Computed values

We ran DFT (LDA) on a two-dimensional (2D) nanosheet of BiAgPCl (biaxial in-plane strain ε = +1%) and found that its energy relative to the unstrained structure is 1.221 meV/atom and its average in-plane stress (tensile positive) is 0.585 N/m. When a two-dimensional (2D) nanosheet of MoSeTe (biaxial in-plane strain ε = +1.2%) is calculated with DFT-PBE, the energy relative to the unstrained structure is 3.143 meV/atom and the average in-plane stress (tensile positive) is 1.333 N/m. When alpha-lithium metaaluminate (biaxial ε$_{∥}$ = +1%, (11$\bar{2}$0) plane) is calculated with DFT-PBEsol, the energy relative to the unstrained structure is 1.699 meV/atom and the average in-plane normal stress (+ tensile, − compressive) is 3.284 GPa. We ran MACE-MPA-0 (machine-learned potential) on In$_{4}$NPAs$_{2}$ in R3m, rhombohedral (-3% [0001] uniaxial strain) and found that its energy relative to the unstrained structure is 6.860 meV/atom and its uniaxial stress σ (positive in tension) is -2.884 GPa. When CdHgSe2 in P-4m2 (-1.5% biaxial strain in the (001) plane) is calculated with DFT-PBE, the energy relative to the unstrained structure is 1.765 meV/atom and the average in-plane normal stress (+ tensile, − compressive) is -0.602 GPa. We ran DFT-PBEsol on AuNiO2 in P63/mmc (+3% uniaxial strain along [1-100], other dimensions held) (remark: doubtful) and found that its energy relative to the unstrained structure is 6.148 meV/atom. We ran MACE-MPA-0 (machine-learned potential) on SnGeO$_{4}$ in Cmmm, orthorhombic (biaxial ε$_{∥}$ = -0.75%, (001) plane) and found that its energy relative to the unstrained structure is 1.197 meV/atom and its average in-plane normal stress (+ tensile, − compressive) is -2.328 GPa. When SiGe in Pmma, orthorhombic (uniaxial strain ∥ [001]: +3.6%, transverse dimensions constant) is calculated with DFT-PBEsol, the energy relative to the unstrained structure is 11.46 meV/atom and the uniaxial stress σ (positive in tension) is 4.683 GPa. We ran EAM (force field) on WTa in P2/m, monoclinic (+0.5% [100] uniaxial strain) and found that its energy relative to the unstrained structure is 0.402 meV/atom and its uniaxial stress σ (positive in tension) is 1.532 GPa. We ran MACE-MPA-0 (machine-learned potential) on Ni7Al2Ge2 in P-6m2 (-2.25% biaxial strain in the (0001) plane) and found that its energy relative to the unstrained structure is 16.09 meV/atom and its average in-plane normal stress (+ tensile, − compressive) is -9.542 GPa. When AlGaInP$_{3}$ in P3m1, trigonal (under +3.6% shear between [1$\bar{1}$00] and [0001]) is calculated with GFN1-xTB (tight binding), the energy relative to the unstrained structure is 2.722 meV/atom and the τ is 1.057 GPa. We ran GFN1-xTB (tight binding) on Ga$_{4}$PAs$_{3}$ in R3m, rhombohedral (-3% [0001] uniaxial strain) and found that its energy relative to the unstrained structure is 6.655 meV/atom and its uniaxial stress σ (positive in tension) is -3.022 GPa.